First-principles data

orthorhombic HgZnSSe [Pmm2, #25], ε_biax = -3% in the (001) plane; revPBE; energy relative to the unstrained cell 8.721 meV/atom; mean in-plane stress, positive in tension -1.805 GPa
orthorhombic ordered Ge0.5Si0.5O2 [C222_1, #20], +2% strain along [001], no Poisson relaxation; PET-OMAD-S (machine-learned potential); energy relative to the unstrained cell 0.662 meV/atom; uniaxial stress, positive in tension 0.752 GPa
GeS, atomically thin sheet, biaxial strain ε_∥ = -0.5%; PET-OMat-S (machine-learned potential); energy relative to the unstrained cell 0.282 meV/atom; mean in-plane stress, positive in tension -0.227 N/m
trigonal GaBP2 [P3m1, #156], under biaxial strain of +1.6% in the (0001) plane, other dimensions fixed; PET-OMat-S (machine-learned potential); energy relative to the unstrained cell 5.794 meV/atom; mean in-plane stress, positive in tension 3.505 GPa
α-In2CdSe4, uniaxially strained by -3.6% along [100]; PBEsol; energy relative to the unstrained cell 2.631 meV/atom; uniaxial stress, positive in tension -0.757 GPa
SnSi3 [R3m], +1.5% uniaxial strain along [11-20]; AM05; energy relative to the unstrained cell 1.982 meV/atom; uniaxial stress, positive in tension 1.764 GPa
wurtzite CdSe [P6_3mc, #186], +3% strain along [0001], no Poisson relaxation; PET-OMAD-S+D3(BJ) (machine-learned potential); energy relative to the unstrained cell 6.492 meV/atom; uniaxial stress, positive in tension 2.515 GPa
FeB-type ZrSi, under biaxial strain of -2.4% in the (001) plane, other dimensions fixed; PET-MAD-S 1.6 (machine-learned potential); energy relative to the unstrained cell 21.08 meV/atom; mean in-plane stress, positive in tension -8.432 GPa
hexagonal ordered AlSe0.5S0.5 [P-6m2, #187], under biaxial strain of +2.25% in the (0001) plane, other dimensions fixed; PBE+D3(BJ); energy relative to the unstrained cell 8.775 meV/atom; mean in-plane stress, positive in tension 2.667 GPa
rhombohedral Nb2LiNaO6 [R3, #146], uniaxially strained by -0.8% along [0001]; MACE-MPA-0 (machine-learned potential); energy relative to the unstrained cell 0.352 meV/atom; uniaxial stress, positive in tension -1.192 GPa
rhombohedral Ti2SrBaO6 [R3m, #160], ε_biax = +2% in the (0001) plane; PET-OMAD-S (machine-learned potential); energy relative to the unstrained cell 9.426 meV/atom; mean in-plane stress, positive in tension 5.935 GPa
Ba2ZrPbO6 [P4/mmm], -1.5% biaxial strain in the (001) plane; PET-OMAD-S+D3(BJ) (machine-learned potential); energy relative to the unstrained cell 6.754 meV/atom; mean in-plane stress, positive in tension -5.012 GPa
monoclinic Mo2W [C2/m, #12], +1.8% [010]/[001] shear strain; EAM (force field); energy relative to the unstrained cell 2.249 meV/atom; shear stress 2.531 GPa
monoclinic ordered Mg0.125Zn0.875O [Pm, #6], ε_biax = -1.6% in the (010) plane; PET-OMat-S (machine-learned potential); energy relative to the unstrained cell 3.479 meV/atom; mean in-plane stress, positive in tension -2.746 GPa
Ni2GeSi [P21], -2.4% biaxial strain in the (001) plane, other dimensions held; PET-OMat-S (machine-learned potential); energy relative to the unstrained cell 15.41 meV/atom; mean in-plane stress, positive in tension -8.909 GPa
L10 TiGa [P4/mmm], +0.8% biaxial strain in the (001) plane; SevenNet-0 (machine-learned potential); energy relative to the unstrained cell 0.713 meV/atom; mean in-plane stress, positive in tension 0.874 GPa
cubic AgLuCs2I6 [Fm-3m, #225], +2.25% [110]/[001] shear strain; revPBE+D3(BJ); energy relative to the unstrained cell 0.270 meV/atom; shear stress 0.137 GPa
rhombohedral ordered Cd0.6Zn0.4O [R-3m, #166], uniaxially strained by +2% along [0001]; r2SCAN; energy relative to the unstrained cell 2.673 meV/atom; uniaxial stress, positive in tension 3.740 GPa
rutile SnO2 [P4_2/mnm, #136], ε_biax = +2% in the (001) plane; rigid-ion Morse (force field); energy relative to the unstrained cell 11.71 meV/atom; mean in-plane stress, positive in tension 7.596 GPa
tetragonal TiCdCu2S4 [I-42m, #121], ε_biax = -2.25% in the (110) plane; PET-MAD-S 1.6 (machine-learned potential); energy relative to the unstrained cell 6.573 meV/atom; mean in-plane stress, positive in tension -2.399 GPa
tetragonal ZrHfSr2O6 [I4/m, #87], ε_biax = -2% in the (110) plane; PBE; energy relative to the unstrained cell 13.33 meV/atom; mean in-plane stress, positive in tension -7.691 GPa
monoclinic HgZnCd2Mg2Te6 [C2, #5], ε_biax = +1% in the (100) plane; CHGNet 0.3.0 (machine-learned potential); energy relative to the unstrained cell 0.238 meV/atom; mean in-plane stress, positive in tension 0.116 GPa
polar orthorhombic ZrO2, uniaxially strained by -0.8% along [001]; MACE-MPA-0 (machine-learned potential); energy relative to the unstrained cell 0.760 meV/atom; uniaxial stress, positive in tension -2.574 GPa
monoclinic Pb4SSe2Te [C2/m, #12], uniaxially strained by +2% along [010]; GFN1-xTB (tight binding); energy relative to the unstrained cell 2.120 meV/atom; uniaxial stress, positive in tension 1.298 GPa